HSE06 on r2SCAN+rVV10 geometries gives a slab model of the monoclinic ZrO2 (-101) surface (P21/c, free-standing, 8 cation layers) (at +3% biaxial strain, bare) (remark: not checked against measurements; the k-mesh can miss a band edge) an electron affinity E_vac − EC (bulk EC, avg. of both faces) of 1.90 eV. one-shot HSE06 on r2SCAN+rVV10 orbitals and geometries predicts that a free-standing (101) film of 8 cation layers cut from polar orthorhombic (Pca21) HfO2 (polar axis c, 1×2 cell, with 1 × (O²⁻ added on the positive face and O²⁻ taken off on the negative face) per 73 Å² cell) (remark: not checked against measurements; the k-mesh can miss a band edge) has an electron affinity of the P+ face measured from the bulk EC of 1.78 eV and a bulk-based EA of the negatively polarized surface of 1.15 eV. HSE06 on r2SCAN+rVV10 geometries gives a free-standing (100) slab of antipolar orthorhombic (Pbca) Hf0.5Zr0.5O2 with 6 cation layers (indexed on a 10.0 × 5.2 × 5.1 Å cell, Hf and Zr in alternate planes, bare) (remark: not checked against measurements; the k-mesh can miss a band edge) an electron affinity E_vac − EC (bulk EC, avg. of both faces) of 2.98 eV. r2SCAN+rVV10 gives a self-supporting (101)-cut sheet of tetragonal anatase (I41/amd) TiO2 made up of 4 layers of cations (2×1 cell, with 1 × (O replaced by 2 F) on each face per 39 Å² cell) (remark: not checked against measurements; the k-mesh can miss a band edge) an electron affinity E_vac − EC (bulk EC, avg. of both faces) of 6.24 eV.